When the reaction Hf-O + H2 → Hf-H + H-O of one molecule with one Hf-O bond in a-HfAl$_2$O$_5$ (one 1.93 Å bond in a 150° Hf–O–Hf bridge, selected for low TS energy, attacked Hf center bearing 7 O, leaving O shared by 2 Hf, evaluated prior to the molecule's arrival) is calculated with r2SCAN+rVV10 (remark: a learned potential made the glass), the q$_{Bader}$(attacked Hf) is 2.61 e and the partial charge (Bader) on the leaving O is -1.25 e.